{"formula": "rhombohedral Cd6 S2 Se5 Zn1", "sg": "R3m", "case": "biaxial ε_∥ = -3.6%, (0001) plane", "xc": "r²SCAN", "calculated band gap [eV]": 0.96}
{"formula": "In2Al4As5Sb", "sg": "P3m1", "case": "at 2 GPa", "xc": "HSE06", "calculated band gap [eV]": 1.31}
{"formula": "cubic Sn1 W3", "sg": "Pm-3n", "xc": "r²SCAN", "calculated band gap [eV]": 0.00}
{"formula": "tetragonal As1 Pd5 Pt1", "sg": "P4/mmm", "case": "biaxial ε_∥ = +1.5%, (001) plane", "xc": "r2SCAN+rVV10", "calculated band gap [eV]": 0.00}
{"formula": "monoclinic Cl5 Mn1 Sc1", "sg": "C2/c", "case": "AFM ↑↓↑↓", "xc": "r²SCAN", "calculated band gap [eV]": 3.13}
{"formula": "orthorhombic Ir2 La2 Li1 Mg1 Si4", "sg": "C222", "xc": "r2SCAN+rVV10", "calculated band gap [eV]": 0.00}
{"formula": "Ti2P", "sg": "Pnma", "xc": "HSE06", "calculated band gap [eV]": 0.00}
{"formula": "LaPtAlO6", "sg": "P312", "case": "-3% biaxial strain in the (10-10) plane, other dimensions held", "xc": "PBEsol", "calculated band gap [eV]": 0.00}
{"formula": "BaNiSnGe2", "sg": "I4mm", "xc": "PBEsol+SOC", "calculated band gap [eV]": 0.00}
{"formula": "hexagonal Ba1 O6 Ru2 Sr1", "sg": "P63/mmc", "case": "2 GPa", "xc": "PBEsol", "calculated band gap [eV]": 0.00}
{"formula": "trigonal Sc2 Se6 Sn3", "sg": "P-31m", "xc": "r²SCAN", "calculated band gap [eV]": 0.36}
{"formula": "orthorhombic Mo1 O4 P1", "sg": "Cmcm", "case": "15 GPa", "xc": "HSE06", "remark": "not the ground state", "calculated band gap [eV]": 2.45}
{"formula": "TiSnPtSe6", "sg": "R3", "case": "at 1 GPa", "xc": "HSEsol", "calculated band gap [eV]": 0.50}
{"formula": "CdHgSeTe", "sg": "Pmm2", "xc": "HSEsol", "calculated band gap [eV]": 0.43}
{"formula": "orthorhombic Au1 C4 Nb8 Sn3", "sg": "Imm2", "case": "1.5 GPa", "xc": "r2SCAN+SOC", "calculated band gap [eV]": 0.00}
{"formula": "tetragonal Al1 Sn1 Ta4", "sg": "I422", "case": "using the Ta4AlGe cell parameters", "xc": "PBEsol", "calculated band gap [eV]": 0.00}
{"formula": "tetragonal K2UO4 (potassium uranate)", "sg": "I4/mmm", "case": "(100) in-plane biaxial strain of +3%, no out-of-plane cell relaxation", "xc": "HSE06", "calculated band gap [eV]": 3.90}
{"formula": "hexagonal Ag3 As1 Ca3 P2", "sg": "P-6", "xc": "MS2", "calculated band gap [eV]": 0.00}
{"formula": "triclinic Ta2O5 (tantala)", "sg": "P-1", "case": "using the V2O5 cell parameters", "lab value": "unstrained Ta2O5 (phase not stated): band gap 4.2 eV (300 K)", "xc": "GLLB-SC", "calculated band gap [eV]": 5.72}
{"formula": "Sc2Ru3Co", "sg": "R-3m", "case": "+2% uniaxial strain along [0001]", "xc": "LDA", "calculated band gap [eV]": 0.00}
{"formula": "tetragonal Ge1 In1 Rh2 Y1", "sg": "P4/nmm", "xc": "LDA (VWN)", "calculated band gap [eV]": 0.00}
{"formula": "monoclinic Ba3 Mo1 O6", "sg": "C2/m", "xc": "HSE06", "calculated band gap [eV]": 3.31}
{"formula": "tetragonal Au1 Fe2 Ni4 Pd1", "sg": "P4/mmm", "xc": "r²SCAN", "calculated band gap [eV]": 0.00}
{"formula": "Co2AgCu2In", "sg": "P-6m2", "xc": "PBEsol", "calculated band gap [eV]": 0.00}
{"formula": "monoclinic Fe6 Mn1", "sg": "C2/m", "case": "uniaxial strain ε = +2% along [010]", "xc": "PBEsol+DMFT", "remark": "not the ground state", "calculated band gap [eV]": 0.00}
{"formula": "wurtzite ZnS", "sg": "P63mc", "lab value": "band gap 3.91 eV (2H, 2 K, gap at Gamma)", "xc": "WC", "calculated band gap [eV]": 2.13}
{"formula": "monoclinic Fe7 Ni3", "sg": "C2/m", "case": "uniaxial strain ε = -1% along [001]", "xc": "PBEsol+DMFT", "calculated band gap [eV]": 0.00}
{"formula": "rhombohedral Ca4 Co3 Ir3 Pb2", "sg": "R-3m", "case": "biaxial ε_∥ = +2%, (0001) plane", "xc": "vdW-DF", "calculated band gap [eV]": 0.00}
{"formula": "orthorhombic Au2 P1 Rb1 Se4", "sg": "I222", "case": "biaxial ε_∥ = +0.75%, (001) plane", "xc": "HSE06", "calculated band gap [eV]": 2.23}
{"formula": "cubic SrVO3", "case": "applied [110]–[001] shear of +4.5%", "xc": "revTPSS", "calculated band gap [eV]": 0.00}
{"formula": "alpha-zinc phosphide", "sg": "P42/nmc", "case": "biaxial ε_∥ = -2%, (001) plane", "lab value": "unstrained Zn3P2 (P42/nmc): band gap 1.5 eV (300 K, direct)", "xc": "revPBE0", "calculated band gap [eV]": 1.79}
{"formula": "tetragonal Ge1 Li2 Se4 Sr1", "sg": "I-42m", "case": "1 GPa", "xc": "r²SCAN", "calculated band gap [eV]": 1.65}